{"compound": "rhombohedral AlNbC₂", "space_group": "R3̄m", "method": "DFT-PBEsol", "elastic constant C13 [GPa]": 132.4, "elastic constant C33 [GPa]": 444.6, "elastic constant C44 [GPa]": 92.64, "Drude plasma energy (mean over directions) [eV]": 4.878, "Drude plasma energy (in the basal plane) [eV]": 5.022, "Drude plasma energy (along c) [eV]": 4.575}